First-principles data

| Compound | Space group | Method | ħω_p [eV] | r.m.s. Fermi speed [×10⁵ m/s] | Interconnect figure of merit ρλ [×10⁻¹⁶ Ω m²] | Minimum plasma frequency [eV] | Largest principal value of ω$_{p}$ [eV] | Product of resistivity and electron mean free path along the most favourable axis [×10⁻¹⁶ Ω m²] |
|---|---|---|---|---|---|---|---|---|
| TiNiAl$_{2}$ | #123 | DFT (r2SCAN) | 3.82 | 4.23 | 15.4 | 2.71 | 4.27 | 12.8 |
| Ti$_{6}$CBi | #166 | DFT (r2SCAN) | 2.49 | 2.96 | 24.7 | 2.17 | 3.03 | 17.1 |
| BaPdAuBi$_{2}$ | #11 | r2SCAN+rVV10 | 3.62 | 5.73 | 23.3 | 2.65 | 4.18 | 17.5 |
| Ag$_{2}$CuNpO$_{6}$ | #12 | r2SCAN+U | 1.20 | 1.63 | 60.7 | 1.01 | 1.32 | 47.9 |